Computed values

## Ni5Ag (space group P4/mmm), on the lattice of Pd5Ag
DFT-LDA results
remark: doubtful: a control may not isolate what it is meant to, or may not be quite as described
density of states within about 0.2 eV of the Fermi level: 1.795 states/eV per atom
spin polarisation near the Fermi level: -77.97 %
largest spin moment on one atom: 0.710 μB

## cubic ReV<sub>3</sub> (space group Fm-3m, #225)
r²SCAN+SOC results
density of states within about 0.2 eV of the Fermi level: 0.967 states/eV per atom